{"formula": "a-SiC:H with 42 at.% H (modeled as Si40C44H60)", "case": "reaction Si-C + NH3 → Si-NH2 + H-C of one molecule with one Si-C bond, at one 1.91 Å bond picked for a low transition state and for a low product, with the attacked Si bonded to 1 H and 3 C, and the leaving C to 1 H and 3 Si at angles of 101°, 103° and 131° to the bond", "xc": "r²SCAN+rVV10", "remark": "this method missed its lab check on reaction energies; the glass is a bond-switching model", "G(products) − G(reactants) at 25 °C with each gas at 1 bar [eV]": -0.60, "G(products) − G(reactants) at 400 °C with each gas at 1 bar [eV]": 0.00, "G(products) − G(reactants) at 900 °C with each gas at 1 bar [eV]": 0.75}